[binary-encounter-Bethe (BEB) theory on G0W0 levels//ωB97X-D3(BJ)] gaseous TiClBr3, name: tribromochlorotitanium (remark: not checked against measurements): total ionization cross section at an incident electron energy of 12 eV = 0.437 Å², total ionization cross section at an incident electron energy of 15 eV = 3.62 Å², total ionization cross section at an incident electron energy of 20 eV = 8.60 Å², total ionization cross section at an incident electron energy of 30 eV = 14.5 Å², total ionization cross section at an incident electron energy of 50 eV = 18.6 Å², total ionization cross section at an incident electron energy of 70 eV = 19.1 Å²
[binary-encounter-Bethe (BEB) theory on G0W0 levels//ωB97X-D3(BJ)] gaseous BN, name: boron mononitride (remark: not checked against measurements): total ionization cross section at an incident electron energy of 12 eV = 0.0148 Å², total ionization cross section at an incident electron energy of 15 eV = 0.450 Å², total ionization cross section at an incident electron energy of 20 eV = 1.34 Å², total ionization cross section at an incident electron energy of 30 eV = 2.50 Å², total ionization cross section at an incident electron energy of 50 eV = 3.45 Å², total ionization cross section at an incident electron energy of 70 eV = 3.67 Å²
[binary-encounter-Bethe (BEB) theory on G0W0 levels//ωB97X-D3(BJ)] gaseous TaCl5(NMe3), name: pentachloro(trimethylamine)tantalum (remark: not checked against measurements): total ionization cross section at an incident electron energy of 12 eV = 0.711 Å², total ionization cross section at an incident electron energy of 15 eV = 4.60 Å², total ionization cross section at an incident electron energy of 20 eV = 12.6 Å², total ionization cross section at an incident electron energy of 30 eV = 23.4 Å², total ionization cross section at an incident electron energy of 50 eV = 31.7 Å², total ionization cross section at an incident electron energy of 70 eV = 33.2 Å²
[binary-encounter-Bethe (BEB) theory on G0W0 levels//ωB97X-D3(BJ)] gaseous ZnMeBr, name: bromo(methyl)zinc (remark: not checked against measurements): total ionization cross section at an incident electron energy of 12 eV = 0.557 Å², total ionization cross section at an incident electron energy of 15 eV = 1.99 Å², total ionization cross section at an incident electron energy of 20 eV = 4.38 Å², total ionization cross section at an incident electron energy of 30 eV = 7.58 Å², total ionization cross section at an incident electron energy of 50 eV = 10.0 Å², total ionization cross section at an incident electron energy of 70 eV = 10.4 Å²
[binary-encounter-Bethe (BEB) theory on G0W0 levels//ωB97X-D3(BJ)] gaseous ZrCl3(OEt), name: trichloro(ethoxo)zirconium (remark: not checked against measurements): total ionization cross section at an incident electron energy of 12 eV = 0.126 Å², total ionization cross section at an incident electron energy of 15 eV = 2.70 Å², total ionization cross section at an incident electron energy of 20 eV = 7.80 Å², total ionization cross section at an incident electron energy of 30 eV = 14.7 Å², total ionization cross section at an incident electron energy of 50 eV = 20.4 Å², total ionization cross section at an incident electron energy of 70 eV = 21.5 Å²
[binary-encounter-Bethe (BEB) theory on G0W0 levels//ωB97X-D3(BJ)] gaseous Si(OEt)4, name: tetraethoxysilane (TEOS) (remark: not checked against measurements): total ionization cross section at an incident electron energy of 12 eV = 0.536 Å², total ionization cross section at an incident electron energy of 15 eV = 3.22 Å², total ionization cross section at an incident electron energy of 20 eV = 10.2 Å², total ionization cross section at an incident electron energy of 30 eV = 21.0 Å², total ionization cross section at an incident electron energy of 50 eV = 30.5 Å², total ionization cross section at an incident electron energy of 70 eV = 32.9 Å²
[binary-encounter-Bethe (BEB) theory on Hartree-Fock orbitals with an ωB97M-V threshold] gaseous ScCl3(PMe3), name: trichloro(trimethylphosphine)scandium (remark: not checked against measurements): total ionization cross section at an incident electron energy of 12 eV = 0.315 Å², total ionization cross section at an incident electron energy of 15 eV = 2.95 Å², total ionization cross section at an incident electron energy of 20 eV = 8.58 Å², total ionization cross section at an incident electron energy of 30 eV = 16.4 Å², total ionization cross section at an incident electron energy of 50 eV = 22.6 Å², total ionization cross section at an incident electron energy of 70 eV = 23.8 Å²
[binary-encounter-Bethe (BEB) theory on G0W0 levels//ωB97X-D3(BJ)] gaseous SiH2(OEt)2, name: diethoxysilane (remark: not checked against measurements): total ionization cross section at an incident electron energy of 12 eV = 0.219 Å², total ionization cross section at an incident electron energy of 15 eV = 1.71 Å², total ionization cross section at an incident electron energy of 20 eV = 5.71 Å², total ionization cross section at an incident electron energy of 30 eV = 11.9 Å², total ionization cross section at an incident electron energy of 50 eV = 17.2 Å², total ionization cross section at an incident electron energy of 70 eV = 18.5 Å²
[binary-encounter-Bethe (BEB) theory on G0W0 levels//ωB97X-D3(BJ)] gaseous ClNO, name: nitrosyl chloride (remark: not checked against measurements): total ionization cross section at an incident electron energy of 12 eV = 0.0785 Å², total ionization cross section at an incident electron energy of 15 eV = 0.906 Å², total ionization cross section at an incident electron energy of 20 eV = 2.14 Å², total ionization cross section at an incident electron energy of 30 eV = 4.19 Å², total ionization cross section at an incident electron energy of 50 eV = 6.02 Å², total ionization cross section at an incident electron energy of 70 eV = 6.50 Å²
[binary-encounter-Bethe (BEB) theory on Hartree-Fock orbitals with an ωB97M-V threshold] gaseous AsS, name: arsenic monosulfide (remark: not checked against measurements): total ionization cross section at an incident electron energy of 12 eV = 0.979 Å²
[binary-encounter-Bethe (BEB) theory on G0W0 levels//ωB97X-D3(BJ)] gaseous CCl2, name: dichloromethylene (remark: not checked against measurements): total ionization cross section at an incident electron energy of 12 eV = 0.228 Å², total ionization cross section at an incident electron energy of 15 eV = 1.08 Å², total ionization cross section at an incident electron energy of 20 eV = 3.06 Å², total ionization cross section at an incident electron energy of 30 eV = 5.85 Å², total ionization cross section at an incident electron energy of 50 eV = 8.12 Å², total ionization cross section at an incident electron energy of 70 eV = 8.53 Å²
[binary-encounter-Bethe (BEB) theory on Hartree-Fock orbitals with an ωB97M-V threshold] gaseous NbF4(NHtBu), name: (tert-butylamido)tetrafluoroniobium (remark: not checked against measurements): total ionization cross section at an incident electron energy of 12 eV = 0.203 Å², total ionization cross section at an incident electron energy of 15 eV = 0.766 Å², total ionization cross section at an incident electron energy of 20 eV = 3.54 Å², total ionization cross section at an incident electron energy of 30 eV = 9.56 Å², total ionization cross section at an incident electron energy of 50 eV = 15.6 Å², total ionization cross section at an incident electron energy of 70 eV = 17.7 Å²